formula & space group & case & theory & result & observed \\
\hline
Ga3PSb2(100) surface & Imm2, no. 44 & 4.2 Å thick film & LDA & electron affinity χ 3.86 eV & - \\
β-Sn & I41/amd & (001) surface, 6.5 Å film & PBE & γ_surf 0.32 J m⁻² & Sn (I41/amd): mean surface energy 0.685 J/m² (solid-vapour, at the melting point) \\